Computed values

r²SCAN predicts that C on Zn's site in Zn4SeS3 (P-43m) (an ordered alloy) has a Q_Bader(C), q = +2 of -0.20 e, a Q_Bader(C), q = +1 of -0.36 e, a Q_Bader(C), q = 0 of -1.19 e, a Q_Bader(C), q = -1 of -1.09 e and a Q_Bader(C), q = -2 of -0.90 e.